amorphous Ta2O5 with 4.7×10¹⁴ OH/cm², reaction C5H13O2Si* + H* → C3H8 + C2H6O2Si* at a full inhibitor layer of trimethoxy(propyl)silane (bound by Si(nPr)(OMe)3 + H* → SiC5H13O2* + CH4O; 1.6 per nm²), 1.27 nm² periodic slab model
functional: r2SCAN+rVV10
remark: one patch of a glass that a learned potential made; the slab has a lower form
d_TS(H–C) of the bond formed in the reaction: 1.29 Å
d_TS(Si–C) of the bond cleaved in the reaction: 2.03 Å
d_TS(O–H) of the bond cleaved in the reaction: 1.43 Å
TS imaginary frequency (lower bound): 1037 cm^-1

amorphous SiO2 with 4.1×10¹⁴ OH/cm², reaction O-H* + Mo(PhEt)2 → O-Mo(PhEt)(PhEt·H)* (Mo(PhEt)2 = bis(ethylbenzene)molybdenum) at a full inhibitor layer of (dimethylamino)trimethylsilane (bound by SiMe3(NMe2) + H* → SiC3H9* + C2H7N; 2.8 per nm²), less one molecule per cell,, at a gas pressure of 10 Pa, in a 1.45 nm² simulation cell
functional: transition-state theory on rev-vdW-DF2//r2SCAN+rVV10
remark: not checked against measurements; a spectator ligand has slipped on or left its metal; from a constrained structure, not a true saddle; one patch of a glass that a learned potential made; the slab has a lower form; with estimated vibrations
Arrhenius activation energy of the reaction from the adsorbed state at 250 °C: 2.52 eV
log10 of the forward rate constant from the adsorbed state (s⁻¹) at 250 °C: -11.5
lg(k_rev/s⁻¹), T = 250 °C: -1.5
log10 of the reaction probability per surface collision at 250 °C: -23.6

CH2C(CH)OH* on Rh(111)
functional: RPBE//rev-vdW-DF2
remark: the same calculation in rev-vdW-DF2 missed its lab check
E_f [CH4(g)/H2O(g)/H2(g) reference]: 4.19 eV

the reaction CHCHCCHCHC* → CCHCHCCHC* + H* on Co(0001)
functional: RPBE//rev-vdW-DF2
barrier height from the adsorbed reactant to the transition state: 0.60 eV

Si dangling bond (backed by three O) with added H near the interface of SiO2 on Si(110), distance from interface 2 into the amorphous SiO2: 4.3 Å
functional: HSE06 hybrid DFT
remark: one site in one model; a lower structure may be missing; this method missed its lab check
hydrogen binding energy (positive when bound, relative to the free atom) for a charge-conserving reaction at q = 0: 4.25 eV
binding energy E_b with respect to a free H atom (E_F at the Si VBM, E_b > 0 if bound): 3.40 eV
BE relative to gas-phase atomic H (E_F = (E_C + E_V)/2 of Si, positive = favorable binding): 3.96 eV
binding energy referenced to a single H atom in vacuum (n-type limit with E_F at the Si CBM, positive for exothermic binding): 4.25 eV

near-interface trivalent silicon (two Si back bonds, one O back bond), HfO2/SiO2 bilayer on Si(001), 0.5 Å into the Si from interface 4, the lower (001) face of Si against SiO2, total charge 0, reaction: among the atoms of Si-H + HF, a step that breaks Si-H, O-H and Hf-F and forms Si-F, Hf-H and H-H
functional: HISS + transition-state theory with a kT/h prefactor
remark: one path at one site in one model; a more direct path may be much lower; not checked against measurements
common logarithm of the zero-point-corrected back-reaction rate in s⁻¹ at 125 °C: -21.5
common logarithm of the zero-point-corrected back-reaction rate in s⁻¹ at 400 °C: -7.2

the reaction Ru(cymene)(tmm)* → Ru(cyclo[C(CH(CH3)2)CHCHC(CH2)CHCH])(tmm)* + H* on Ru(0001) precovered with 10.1 H per nm², 1.59 nm² cell, cymene: p-cymene, tmm: trimethylenemethane
functional: harmonic transition-state theory on r2SCAN+rVV10//rev-vdW-DF2
remark: the same calculation in rev-vdW-DF2 missed its lab check on clean surfaces' barriers; the search may have missed a lower arrangement of the layer; any barrier to entering the layer is left out; may be too fast, as any rise to the separated fragments isn't counted
log10 of the reactive sticking probability at 300 °C, assuming no blocking by the layer: 0.0

low-density amorphous structure of InGaZnO4 at 5.53 grams per cubic centimetre, O atom (bonded to 3 In; 3.75 Å from the defect) at an O vacancy (charge +2; the missing O was bonded to 2 In and 1 Zn; nearest metals Zn at 2.8 Å, In at 2.9 Å, Zn at 3.2 Å, In at 3.3 Å and Ga at 3.6 Å)
functional: r2SCAN meta-GGA
remark: such values missed their lab check; a learned potential made the glass
NQCC C_Q for ¹⁷O: 4.63 MHz
η_Q: 0.39